Computed values

We ran ωB97M-V//ωB97X-D3(BJ) on the gas-phase ion-pair dissociation e⁻ + WOCl4(OH2) → WCl4(OH2)⁺ + O⁻ + e⁻ (remark: not checked against measurements) and found that its thermodynamic threshold energy at 0 K is 12.08 eV.
When the gas-phase dissociative electron attachment e⁻ + Si(OH)(OMe)2 → Si(OMe)2 + OH⁻ is calculated with ωB97M-V//ωB97X-D3(BJ) (remark: not checked against measurements), the thermodynamic threshold energy at 0 K is 1.49 eV.